DFT results

a-SiO2 (4.1 OH/nm²), reaction O-H* + MoO2Cl2 → O-MoO2Cl* + HCl at a full inhibitor layer of aniline (bound by aniline + OH* → C6H6N* + H2O; 3.4 per nm²), 1.45 nm² surface unit cell, gas-phase pressure of 10 Pa / transition-state theory on ωB97M-V//r²SCAN+rVV10 (remark: not checked against measurements; one patch of a glass that a learned potential made; the slab has a lower form; with estimated vibrations) / lg(r_net / s⁻¹) per site, competing pathways excluded, T = 250 °C -11.0 / lg(r_net / s⁻¹) per site, competing pathways excluded, T = 400 °C -8.6 / lg(r_net / s⁻¹) per site, competing pathways excluded, T = 550 °C -7.1
a-Si3N4 with an areal density of 4.3 per nm² for NH2 and 4.3 per nm² for NH, reaction N-H* + Mo(NtBu)2(NMe2)2 → N-Mo(NtBu)2(NMe2)* + HNMe2 (Mo(NtBu)2(NMe2)2 = bis(tert-butylimido)bis(dimethylamido)molybdenum), 2.33 nm² surface unit cell, gas-phase pressure of 10 Pa / transition-state theory on r²SCAN+rVV10 (remark: this method missed its lab check on sticking probabilities; its edge-sharing tetrahedra may be unusually reactive; one patch of a glass that a learned potential made; the slab has a lower form) / lg(r_net / s⁻¹) per site, competing pathways excluded, T = 150 °C -0.4 / lg(r_net / s⁻¹) per site, competing pathways excluded, T = 250 °C -1.3 / lg(r_net / s⁻¹) per site, competing pathways excluded, T = 350 °C -1.9 / lg(r_net / s⁻¹) per site, competing pathways excluded, T = 450 °C -2.4